Computed values

- vertical PtSeTe/GaS heterostructure of monolayers: r2SCAN+rVV10 binding energy 12.9 meV/Å², spacing 3.70 Å, interface dipole 0.0387 eV
- vertical ZrSSe/PdSe₂ heterostructure of monolayers: r2SCAN+rVV10 binding energy 14.4 meV/Å², spacing 3.28 Å, interface dipole 0.126 eV
- PtS2 on WS2: r2SCAN+rVV10 binding energy 16.2 meV/Å², spacing 3.41 Å, interface dipole 0.0348 eV
- PtTeS on WS2: r2SCAN+rVV10 binding energy 16.3 meV/Å², spacing 3.36 Å, interface dipole 0.119 eV
- vertical GaS/BiTeBr heterostructure of monolayers: r2SCAN+rVV10 binding energy 10.8 meV/Å², spacing 3.45 Å, interface dipole -0.0202 eV
- vertical WTe₂/PtTe₂ heterostructure of monolayers: r2SCAN+rVV10 binding energy 15.7 meV/Å², spacing 3.86 Å, interface dipole -0.135 eV
- vertical PtSe₂/MoS₂ heterostructure of monolayers: r2SCAN+rVV10 binding energy 16.0 meV/Å², spacing 3.45 Å, interface dipole -0.0319 eV
- vertical CdI₂/SnS₂ heterostructure of monolayers: r2SCAN+rVV10 binding energy 10.5 meV/Å², spacing 3.60 Å, interface dipole -0.0515 eV